CsF4Mo (No. 53) was studied in PBE, where its density equals 4.33 g/cm³, its energy above competing phases equals 88 meV/atom and its cohesive energy equals 4.40 eV/atom.